Simulation summary

B on Si's site next to Y on Hf's site in HfSiO4 [I41/amd] (charge 0, Cs symmetry, local vibrational mode: the 3rd highest of 3, in a phonon gap) was studied in DFT (r2SCAN) (remark: its lab check passed, but had no case like this), where its harmonic frequency equals 791 1/cm and its harmonic LVM frequency for ¹⁰B instead of ¹¹B at the defect B site equals 799 1/cm.
the amorphous phase of Ti48Al12N40 (prepared by melt quenching, static atoms) was studied in LDA + Kubo-Greenwood on PBEsol geometries (remark: the same calculation in r2SCAN missed its lab check on glasses; a learned potential made the glass), where its residual resistivity equals 228 uOhm cm.